Computed values

Calculations on gaseous Nb(OMe)3⁻ (doublet, anion of: trimethoxoniobium) with ωB97X-D3(BJ) yield a shortest Nb-O distance (center to ligand) of 1.915 Å, a longest Nb-O distance (center to ligand) of 1.975 Å, a smallest O-Nb-O angle of 106 degrees and a largest O-Nb-O angle of 147 degrees.
With HSE06 (relaxed in HSE06), we obtain for chlorine substituting for oxygen in amorphous indium gallium zinc oxide (In:Ga:Zn = 3:1:1) (O site, d(O–Zn) = 1.96, 2.06, 2.14 Å and d(O–In) = 2.08 Å in the defect-free cell) (remark: a learned potential made the glass; not checked against measurements; one site in one model; the ion has left its site, so it's more like an interstitial near a neutral vacancy) a transition level below conduction band (+1/-1) of -0.84 eV.
Calculations on the gas-phase dissociation AsCl2(OEt) → AsCl2 + OEt with B2GP-PLYP-D3(BJ)//ωB97X-D3(BJ) (remark: not checked against measurements; a structure keeps a stray imaginary mode) yield a bond dissociation energy at 0 K of 3.23 eV.
Calculations on a pair made of a F interstitial and an O interstitial in 4H-carborundum (4H polytype, charge 0, spin 1/2, about Cs symmetry, nucleus: Si with 4 C at 1.88 to 1.91 Å, 4.6 Å from the atom with the most spin) with PBEsol on HSE06 geometries (remark: this charge is never the stable one) yield a net spin on the atom (in its Voronoi cell) of 0.027 electrons.
Calculations on a surface Al atom (bonded to 4 O; 2.4 Å below the adsorbate-free surface's top heavy atom) beside reacted HfCl4 (split into Cl3Hf (on Al and O) and Cl (on Al)) on bare amorphous Al2O3 (coverage 0.90 per nm²) with PBEsol ΔSCF on r2SCAN+rVV10 geometries (remark: its lab check passed, but had no case like this; one small patch, and a learned potential made the glass; other products may be lower) yield a core-level Al 2p3/2 binding-energy shift (relative to the substrate's own line) of 0.41 eV.
Calculations on the reaction O-H* + HfCp(NMe2)3 → O-Hf(C5H5)(NMe2)2* + HNMe2 (HfCp(NMe2)3 = (cyclopentadienyl)tris(dimethylamido)hafnium) at a full inhibitor layer of bis(dimethylamino)dimethylsilane (bound by SiMe2(NMe2)2 + H* → SiC4H12N* + C2H7N; 2.1 per nm²), less one molecule per cell, on non-crystalline SiO₂ with 4.1 surface OH groups per square nanometer (surface cell area 1.45 nm²) with r2SCAN+rVV10 (remark: not checked against measurements; one patch of a glass that a learned potential made; the reference layer relaxed to a lower form; the slab has a lower form) yield a transition-state energy (relative to the separated reactants) of -0.70 eV, an activation barrier (from the adsorbed state) of 0.18 eV, a shift of the transition-state energy by the inhibitor (inhibited less uninhibited surface, each at its best site) of 0.90 eV, a reaction energy (from the separated reactants to the adsorbed products) of -1.88 eV and a reaction energy (from the separated reactants to the separated products) of -1.35 eV.
With r2SCAN+rVV10, we obtain for an unsupported (010) nanosheet comprising 2 cationic layers of antipolar Pbca-ZrO₂ (indexed with a = 10.1 Å, b = 5.3 Å, c = 5.1 Å, no adsorbates) (remark: not checked against measurements; the film left that phase as it relaxed, and what it became depends on the search) a mean bond length of O bound to 2 cations (at the surface) of 1.96 Å, a mean Bader charge of O bound to 2 cations (at the surface) of -1.21 e, a mean bond length of O bound to 4 cations (at the surface) of 2.19 Å and a mean Bader charge of O bound to 4 cations (at the surface) of -1.37 e.
Calculations on the process SiHClBr(g) + e⁻ → SiClBr(g) + H⁺(g) + 2e⁻ with CCSD(T)//ωB97X-D3(BJ) (remark: not checked against measurements) yield a thermochemical threshold energy at 0 K of 15.60 eV.